formula, case, theory, remark, core-level Si 2p binding-energy shift (relative to the same atom without the defect) [eV]
SiO2/4H-SiC(1-100), "Si atom (bonded to 1 H at 1.47 Å, 1 O at 1.78 Å and 2 C at 1.85 Å; 0.7 Å from the defect's centre; 0.1 Å into the 4H-SiC from the interface) at a Si dangling bond (backed by three C) with added H (charge +1; spin moment 1 μB; 0.5 Å into the amorphous SiO2 from the interface) in a stack", HSE06 ΔSCF, atoms' shifts narrowly missed their lab check; one small model of the interface; the mean of any spin-split line; the defect has rebonded away from its first site; the frozen core made Si's shifts 12% too large in test molecules, 1.99
SiO2 on Si(110), Si atom (bonded to 3 Si at 2.35 to 2.42 Å; 2.1 Å from the defect's centre; 8.8 Å into the Si from the interface) at a Si vacancy (charge -2; 8.6 Å into the Si from the interface) in a stack, r2SCAN ΔSCF on HSE06 geometries, atoms' shifts narrowly missed their lab check; one small model of the interface; the frozen core made Si's shifts 12% too large in test molecules, -0.97